DFT results

With SCAN+rVV10, we obtain for AsSb3STe5 in R3m an energy of formation of -0.1 eV/atom.
Calculations on InAlPAs in Pmm2 ((010) plane strained biaxially by -1.2%) with MACE-MPA-0+D3(BJ) (machine-learned potential) yield an energy relative to the unstrained cell of 3.197 meV/atom and a mean in-plane stress, positive in tension of -1.791 GPa.
Calculations on Mg2AgInSe4 in I-42m with r2SCAN0 yield a theoretical band gap of 3.1 eV.
With r2SCAN meta-GGA, we obtain for SrNbNO2 in I4cm (-0.5% uniaxial strain along [110]) a lowest optical phonon at the zone centre (negative if imaginary) of 74.15 cm⁻¹.
Calculations on Y2CuO2 in I4/mmm (cell parameters taken from Y2AuO2) with r2SCAN meta-GGA yield a density of states within about 0.2 eV of the Fermi level of 0.197 states/eV per atom.
Calculations on Rb2CuAuO4 in Amm2 with WC yield an energy of mixing from RbCuO2 and RbAuO2 in the Cmcm structure of 11.11 meV/atom.
Calculations on BaNiGe in P4/nmm (on the lattice of CaNiGe) with rSCAN yield a density of states within about 0.2 eV of the Fermi level of 0.822 states/eV per atom.
With HSE06 hybrid DFT, we obtain for Pb2AlNbO6 in Fm-3m a theoretical band gap of 3.6 eV.